{"formula": "calcium cerium oxide (CaCeO3)", "sg": "Pnma", "xc": "r²SCAN", "density [g/cm³]": 5.13, "energy above competing phases [meV/atom]": 88, "cohesive energy [eV/atom]": 6.35}